Computed values

Task: estimate the r²SCAN result for a free-standing 2D crystal of Se2Ta (-1.5% uniaxial strain along a shortest lattice vector).
Answer: density of states within about 0.2 eV of the Fermi level 0.755 states/eV per atom

Q: What does LDA give for AgCuRu (space group Imm2) (at 3 GPa)?
A: The density of states within about 0.2 eV of the Fermi level is 1.138 states/eV per atom and the mean Fermi velocity is 3.354 10⁵ m/s.

Q: What does GGA-PBEsol give for Co2HfSi2 (space group I4/mmm) (-1.6% biaxial strain in the (001) plane)?
A: The density of states within about 0.2 eV of the Fermi level is 0.441 states/eV per atom, the energy relative to the unstrained cell is 8.193 meV/atom and the mean in-plane stress, positive in tension is -6.393 GPa.

Q: What does optB88-vdW give for ZrAg (space group R-3m)?
A: The density of states within about 0.2 eV of the Fermi level is 1.014 states/eV per atom and the mean Fermi velocity is 4.077 10⁵ m/s.

Task: estimate the rSCAN result for ordered W0.5Mo0.5N (space group P-3m1) (+1% biaxial strain in the (0001) plane).
Answer: density of states within about 0.2 eV of the Fermi level 0.424 states/eV per atom and mean Fermi velocity 7.522 10⁵ m/s

Task: estimate the r²SCAN result for AgCuNi4Sb2 (space group Pm).
Answer: density of states within about 0.2 eV of the Fermi level 0.566 states/eV per atom

Q: What does AM05 give for R8 Ge (space group R-3)?
A: The density of states within about 0.2 eV of the Fermi level is 0.128 states/eV per atom.

Q: What does GGA-PBE give for Re3SSe4Te (space group Cm)?
A: The density of states within about 0.2 eV of the Fermi level is 0.408 states/eV per atom.

Q: What does LDA give for BiSe4V (space group Cm) (at 2 GPa)?
A: The density of states within about 0.2 eV of the Fermi level is 0.552 states/eV per atom and the largest spin moment on one atom is 0.000 μB.

Task: estimate the GGA-PBEsol result for Al2PtRh (space group P4/mmm).
Answer: density of states within about 0.2 eV of the Fermi level 0.403 states/eV per atom and mean Fermi velocity 5.833 10⁵ m/s

Q: What does GGA-PBEsol give for BiNiO3 (space group R3c) (+1.6% biaxial strain in the (0001) plane)?
A: The density of states within about 0.2 eV of the Fermi level is 0.499 states/eV per atom, the energy relative to the unstrained cell is 4.913 meV/atom and the mean in-plane stress, positive in tension is 4.585 GPa.

Q: What does GGA-PBEsol give for In2NP (space group P-6m2) (remark: doubtful)?
A: The density of states within about 0.2 eV of the Fermi level is 0.178 states/eV per atom.

Task: estimate the GGA-PBEsol result for delta2-MoN (+2.25% biaxial strain in the (0001) plane, other dimensions held).
Answer: density of states within about 0.2 eV of the Fermi level 0.487 states/eV per atom, mean Fermi velocity 6.768 10⁵ m/s, energy relative to the unstrained cell 23.48 meV/atom and mean in-plane stress, positive in tension 17.01 GPa

Task: estimate the r²SCAN result for Cu2NiSn (space group Pm).
Answer: density of states within about 0.2 eV of the Fermi level 0.424 states/eV per atom

Task: estimate the LDA result for ordered W0.5Mo0.5O3 (space group P4/mmm) (at 10 GPa) (remark: doubtful).
Answer: density of states within about 0.2 eV of the Fermi level 0.087 states/eV per atom

Q: What does r²SCAN give for Al2CoPt (space group P4/mmm)?
A: The density of states within about 0.2 eV of the Fermi level is 0.257 states/eV per atom, the mean Fermi velocity is 7.702 10⁵ m/s, the spin polarisation near the Fermi level is 24.24 % and the largest spin moment on one atom is 0.990 μB.

Q: What does TPSS give for PW (space group P-6m2) (+3% biaxial strain in the (0001) plane)?
A: The density of states within about 0.2 eV of the Fermi level is 0.471 states/eV per atom and the mean Fermi velocity is 5.842 10⁵ m/s.

Task: estimate the LDA result for PbGe (space group F-43m).
Answer: density of states within about 0.2 eV of the Fermi level 0.185 states/eV per atom and mean Fermi velocity 7.726 10⁵ m/s

Task: estimate the GGA-PBEsol result for Fe3Ni3Se4 (space group Cm).
Answer: density of states within about 0.2 eV of the Fermi level 0.930 states/eV per atom, spin polarisation near the Fermi level -44.65 % and largest spin moment on one atom 2.518 μB

Task: estimate the GGA-PBEsol result for rhombohedral Sb (space group R-3m) (-1% biaxial strain in the (0001) plane) (remark: doubtful).
Answer: density of states within about 0.2 eV of the Fermi level 0.097 states/eV per atom

Q: What does GGA-PBE give for PdPtSi2 (space group P2_1/m) (-1% biaxial strain in the (010) plane)?
A: The density of states within about 0.2 eV of the Fermi level is 0.221 states/eV per atom.

Task: estimate the WC result for BiO3Ru (space group R3c).
Answer: density of states within about 0.2 eV of the Fermi level 0.694 states/eV per atom

Task: estimate the LDA result for Al3Pt2 (space group R-3m) (on the lattice of Al3Ni2) (remark: doubtful).
Answer: density of states within about 0.2 eV of the Fermi level 0.438 states/eV per atom

Task: estimate the GGA-PBEsol result for gamma''-FeN (+1.6% uniaxial strain along [110]).
Answer: density of states within about 0.2 eV of the Fermi level 0.652 states/eV per atom, mean Fermi velocity 3.660 10⁵ m/s, energy relative to the unstrained cell 1.803 meV/atom and uniaxial stress, positive in tension 3.829 GPa

Q: What does WC give for CoFe2Ni5 (space group Pmmm) (-2.4% biaxial strain in the (100) plane)?
A: The density of states within about 0.2 eV of the Fermi level is 0.651 states/eV per atom, the spin polarisation near the Fermi level is -55.98 % and the largest spin moment on one atom is 2.720 μB.

Task: estimate the GGA-PBE result for SnPb (space group Fm-3m).
Answer: density of states within about 0.2 eV of the Fermi level 0.620 states/eV per atom

Task: estimate the GGA-PBEsol result for Ag6GaSb (space group Pmm2) (-1.5% uniaxial strain along [100]).
Answer: density of states within about 0.2 eV of the Fermi level 0.287 states/eV per atom, energy relative to the unstrained cell 0.949 meV/atom and uniaxial stress, positive in tension -1.159 GPa

Task: estimate the PBEsol+D3(BJ) result for Sn2Sr (space group P6/mmm) (on the lattice of SrGa2).
Answer: density of states within about 0.2 eV of the Fermi level 0.466 states/eV per atom

Q: What does GFN1-xTB (tight binding) give for CGeSi2 (space group P3m1) (+1.6% biaxial strain in the (11-20) plane)?
A: The density of states within about 0.2 eV of the Fermi level is 0.079 states/eV per atom, the energy relative to the unstrained cell is 6.375 meV/atom and the mean in-plane stress, positive in tension is 3.733 GPa.

Q: What does r²SCAN give for fluorite-type CoSi2 (space group Fm-3m) (-0.75% biaxial strain in the (001) plane)?
A: The density of states within about 0.2 eV of the Fermi level is 0.328 states/eV per atom and the mean Fermi velocity is 7.805 10⁵ m/s.

Task: estimate the PW91 result for Ge2SnV (space group P-4m2).
Answer: density of states within about 0.2 eV of the Fermi level 0.690 states/eV per atom, mean Fermi velocity 2.249 10⁵ m/s, spin polarisation near the Fermi level 87.54 % and largest spin moment on one atom 1.366 μB

Task: estimate the rev-vdW-DF2 result for ReS2Se2Sn (space group P2/m).
Answer: density of states within about 0.2 eV of the Fermi level 0.583 states/eV per atom